- Ca2MgAsSb (space group Cmc21): r2SCAN harmonic mean of the directional hole effective masses 0.705 m_0
- LiLaNI (space group R3m, #160): r2SCAN harmonic mean of the directional hole effective masses 1.286 m_0
- ordered PtS1.75Te0.25 (space group R3m, #160): M11-L harmonic mean of the directional hole effective masses 1.229 m_0
- B5N2P2As (space group I-4m2, #119): BEEF-vdW harmonic mean of the directional hole effective masses 0.301 m_0, G_VRH 172.2 GPa, VRH Young's modulus 397.2 GPa, C11 434.3 GPa, C12 32.26 GPa
- Ca2PtO4 (space group Cmmm, #65): r²SCAN+D3(BJ)-ATM (remark: doubtful) harmonic mean of the directional hole effective masses 1.720 m_0
- KAlS2 (space group C2, #5): vdW-DF3-opt2 (remark: doubtful) harmonic mean of the directional hole effective masses 2.319 m_0
- strontium metavanadate (space group C2/m, #12): HSE06 (remark: doubtful) harmonic mean of the directional hole effective masses 3.289 m_0
- magnesium germanium nitride (space group P3m1, #156): rMS-RPBEl (remark: doubtful: the gap is so narrow that the bands may be inverted) harmonic mean of the directional hole effective masses 0.369 m_0
- MgHgSi2As3P (space group P1): MGGAC harmonic mean of the directional hole effective masses 0.360 m_0
- LaYO4 (space group P1, #1): mBJ harmonic mean of the directional hole effective masses 1.780 m_0
- GaSeI (space group P21/m, #11): r²SCAN+D3(BJ) harmonic mean of the directional hole effective masses 1.013 m_0
- Mg2SrS3 (space group P-3m1, #164): GLLB-SC harmonic mean of the directional hole effective masses 0.603 m_0
- SrGaAlS4 (space group P4/nbm, #125): r²SCAN+D3(BJ)-ATM harmonic mean of the directional hole effective masses 0.906 m_0, frequency of the highest optical mode at Γ in the computed cell 474.7 cm-1
- ordered CsAgSe0.5Te0.5 (space group P4mm, #99): HLE17 (remark: doubtful) harmonic mean of the directional hole effective masses 0.821 m_0
- Hg2C2P3N (space group P21): HSE06 harmonic mean of the directional hole effective masses 0.426 m_0
- ordered AlP0.25As0.5Sb0.25 (space group P-42m, #111): r2SCAN harmonic mean of the directional hole effective masses 0.265 m_0
- SrAcAlO4 (space group I4mm, #107): r2SCAN (remark: doubtful) harmonic mean of the directional hole effective masses 1.933 m_0
- ScZn2BiO6 (space group R3): LDA harmonic mean of the directional hole effective masses 2.845 m_0
- sodium lanthanum titanate (space group R3, #146): r2SCAN harmonic mean of the directional hole effective masses 2.449 m_0, G_VRH 65.72 GPa, VRH Young's modulus 172.5 GPa, C11 296.5 GPa, C12 127.4 GPa
- ordered Al2Hf0.5Ti0.5O5 (space group Amm2, #38): PBEsol harmonic mean of the directional hole effective masses 1.036 m_0, G_VRH 91.87 GPa, VRH Young's modulus 236.6 GPa, frequency of the highest optical mode at Γ in the computed cell 862.6 cm-1, VRH Poisson's ratio 0.288, longitudinal sound velocity vl (polycrystalline) 7.977 km s⁻¹
- magnesium boron nitride (space group P4/mmm, #123): AK13 (remark: doubtful) harmonic mean of the directional hole effective masses 1.167 m_0
- scandium tantalate (space group I-4m2, #119): LDA harmonic mean of the directional hole effective masses 1.649 m_0, G_VRH 52.36 GPa, VRH Young's modulus 143.6 GPa, C11 431.8 GPa, C12 111.3 GPa
- La2Bi2O4SeS (space group Pm): LDA (remark: doubtful) harmonic mean of the directional hole effective masses 0.841 m_0
- Cs2MgCdAs2 (space group P-4m2): r2SCAN harmonic mean of the directional hole effective masses 0.552 m_0